Q³ α-cristobalite SiO$_2$(101) surface (4.9 SiOH nm⁻²), band of the bend of OH bonded to Hf and Zr (the higher in wavenumber of 2 such; one mode per cell) at the reacting site after the step Hf-O-H* + Zr(NMe2)4 → Hf-O-Zr(NMe2)3* + HNMe2 (earlier: HfCl4 binds at O-H and loses Cl as HCl, then H2O replaces the grafted group's Cl with OH, releasing HCl (three times)), 1.6 nm² cell by r2SCAN+rVV10 (remark: not checked against measurements; the product may have lower forms) → IR band intensity per simulation cell (electric field along the surface normal) 0.3 km/mol